DFT results

## reaction Hf(N(CH3)2)3(NH2)(Cp)* + H* → Hf(N(CH3)2)2(NH2)(Cp)* + HN(CH3)2* on Hf/N-terminated HfN(100)
rev-vdW-DF2 results
remark: a much lower path may exist
Hf-N bond length in the transition state (breaking bond): 3.67 Å
TS N···H distance (bond formation): 1.42 Å
absolute value of the transition-state imaginary frequency, frozen slab: 615 cm-1
total net Bader charge of the adsorbed species in the TS geometry: -0.78 e
E_ZPE(TS) − E_ZPE(IS): -0.01 eV